Computed values

compound, symmetry, method, remark, result
Fm-3m Ag(100) on P-3m1 Nd2O2Se(0001), -, r²SCAN+rVV10, -, shortest distance across 2.37 Å; interface dipole 0.881 eV
BeO(10-10) on a PbBrF(001) substrate, -, r²SCAN+rVV10 with HSE06 band edges, -, valence offset (film less substrate) -0.834 eV; conduction offset (film less substrate) 5.50 eV
P-3m1 Sb2Te(0001) on Fm-3m MgSe(100), -, r²SCAN+rVV10, this method failed a lab check: work of separation, work of separation 0.379 J/m²
Ru3La/a-Al2O3 interface, -, r²SCAN, a learned potential made the glass, work function of the parted electrode 2.54 eV; unrelaxed work of separation 2.05 J/m²
P42/mnm MoO2(100) on R-3m B6P(10-11), -, r²SCAN+rVV10 with HSE06 band edges, this method failed a lab check: a barrier's change between two metals on one substrate, electron barrier 2.04 eV; hole barrier 1.16 eV
rock salt-type NaCl(001)–TiN(001) interface, -, r²SCAN+rVV10 with HSE06 band edges, -, electron barrier 1.54 eV
BaZrO3(110) on a CsGeI3(11-20) substrate, -, r²SCAN+rVV10 with HSE06 band edges, -, valence offset (film less substrate) -1.83 eV; conduction offset (film less substrate) 1.78 eV
Cu2GeTe3(101)/cubic HfO2(111) stack, -, r²SCAN+rVV10, this method failed a lab check: work of separation, work of separation 0.682 J/m²
"NiS(02-21)/Mn2Au(001) stack, coincidence cell 2", -, r²SCAN+rVV10, -, work of separation 2.82 J/m²; shortest distance across 2.34 Å; contact potential 1.50 eV
tetragonal BaTiO3(100) on a hexagonal CdS(10-10) substrate, -, r²SCAN+rVV10 with HSE06 band edges, -, valence offset (film less substrate) -1.44 eV; conduction offset (film less substrate) -0.349 eV
R3m InSe(0001) on R-3m Bi2Se3(0001), -, r²SCAN+rVV10, -, work of separation 0.274 J/m²; shortest distance across 3.74 Å; interface dipole -0.00385 eV
MgAs4(101)/LaAsTe(100) stack, -, r²SCAN+rVV10, -, work of separation 1.02 J/m²; shortest distance across 2.37 Å; interface dipole 2.05 eV
NaBiO3(0001)/SnO2(101) stack, -, r²SCAN+rVV10, -, work of separation 0.498 J/m²; shortest distance across 2.26 Å; interface dipole -1.16 eV
Ba2PbO4(001)/cubic SrZrO3(100) stack, -, r²SCAN+rVV10, -, work of separation 2.58 J/m²; shortest distance across 2.11 Å; interface dipole -1.12 eV
rhombohedral oxyfluoride-type YOF(0001)–Mg(0001) interface, -, r²SCAN+rVV10, this method failed a lab check: a work of adhesion's change between two substrates, work of separation 0.300 J/m²; work of adhesion (at most twice the metal's surface energy) 0.298 J/m²; contact angle 123 degrees
"trigonal La2O3(0001) on an InGaO3(10-10) substrate, coincidence cell 2", -, r²SCAN+rVV10 with HSE06 band edges, -, valence offset (film less substrate) 0.122 eV; conduction offset (film less substrate) 2.10 eV
CoSi(110)/rhombohedral GeTe(11-20) stack, -, r²SCAN+rVV10, -, shortest distance across 2.37 Å; interface dipole 0.0853 eV
Hf(0001)/1L Bi2Se3 junction, -, r²SCAN+rVV10 with HSE06 band edges, "the sheet didn't stay whole; this method failed a lab check: a barrier's change between two contacts, against spectra", hole barrier 1.62 eV
rhombohedral Zn2TeSe, "R3m, #160", "HSE06 with spin-orbit coupling where it matters, over all directions", -, electron effective mass 0.15 m_e
trigonal La2O3(0001) on a Bi2Te3(0001) substrate, -, r²SCAN+rVV10 with HSE06 band edges, -, valence offset (film less substrate) -1.36 eV; conduction offset (film less substrate) 3.66 eV
hexagonal ZnS(10-10) [4H polytype] on a SrH2(001) substrate, -, r²SCAN+rVV10 with HSE06 band edges, -, valence offset (film less substrate) 0.762 eV; conduction offset (film less substrate) -0.00676 eV
VGe2/Si(110), -, r²SCAN, -, interface energy 0.806 J/m²
TiN(100)/TbN(100) stack, -, r²SCAN+rVV10, this method failed a lab check: work of separation, work of separation 1.17 J/m²
hexagonal CdS(10-10) on a DyCl3(001) substrate, -, r²SCAN+rVV10 with HSE06 band edges, 4f levels left out, valence offset (film less substrate) 1.55 eV; conduction offset (film less substrate) -1.04 eV